crystal & symmetry & theory & net magnetic moment μ [μB per atom] \\
\hline
chromium(II) chloride & P21/c, No. 14 & r2SCAN+rVV10 & 0.00 \\